DFT results

crystal	theory	remark	energy at the step's foot relative to the terrace [eV]
single Cu adatom at an A-type step on Cu(111) with Ru in every other edge site	r²SCAN+rVV10	the added element's arrangement is assumed	-0.826
single adatom of Ru at a step of type A (square microfacet) on Ru(0001), its edge row having Mg in every third site	RPBE	the adatom is metastable, as it's lower once it enters or rearranges the surface; the added element's arrangement is assumed	-0.937
a single Ir adatom at a B step (with a triangular microfacet), with Ni in every second site of its edge, of Ir(111)	r²SCAN+rVV10	the adatom is metastable, as it's lower once it enters or rearranges the surface; the slab's magnetism may be an artefact; the added element's arrangement is assumed	-0.992
single Au adatom at an A step (with a square microfacet) of Al(111)	PBEsol	-	-0.838
single Mo adatom at a close-packed step on Mo(110) with 50% Si in the edge row, at every other site	RPBE	the adatom is metastable, as it's lower once it enters or rearranges the surface; the added element's arrangement is assumed	-0.293
single Cu adatom at an A step (with a square microfacet) of Co(0001)	RPBE	-	-0.511
single Rh adatom at an A-type step on Rh(111) with Al in every other edge site	r²SCAN+rVV10	the slab's magnetism may be an artefact; the added element's arrangement is assumed	-1.347